Ag1 Al3 As2 Te2 in Fmm2, No. 42 (bands: hse06, direction: fastest, kelvin: 300, field: 100, length: 50) was studied in ensemble Monte Carlo (on r²SCAN's valleys corrected by HSE06) (remark: with couplings borrowed from higher states), where its longitudinal electron mobility (∥ E, Monte Carlo) equals 990 cm²/(V s).
La3P2Te in C2/m was studied in r2SCAN, where its V/N equals 29.9 Å³/atom.
Within r²SCAN+rVV10, Ca2 O17 P6 in P21, No. 4 is found to have a K_0 of 48 GPa.
Ni7ZnAs2 in I4/mmm was studied in r2SCAN, where its crystal density equals 8.46 g/cc, its decomposition energy ΔE_d (compound minus competing phases) equals 29 meV/atom, its cohesive energy E_c equals 4.15 eV/atom and its DOS at E_F equals 0.49 per eV per atom.